Task: estimate the r²SCAN+rVV10 result for the etch step (*O)2SiF2 + PF3(g) → (*O)SiF3 + *OPF2 (PF3 breaking the Si-O back bond; once the site has reacted with 1 HF) on amorphous SiO2 surface with a coverage of 4.1 OH/nm² (at the Si that starts bonded to F at 1.57, F at 1.58, O at 1.60 and O at 1.61 Å, whose 1.61 Å bond breaks, 1.45 nm² cell) (remark: one patch of a glass that a learned potential made; one site of one small amorphous model; the surface is metastable, as it has a lower form).
Answer: Si-F distance at the transition state (a bond that the reaction forms) 1.68 Å, O-P distance at the transition state (a bond that the reaction forms) 2.07 Å, fluorine–phosphorus separation in the transition state for the bond that breaks 2.32 Å and silicon–oxygen separation in the transition state for the bond that breaks 1.80 Å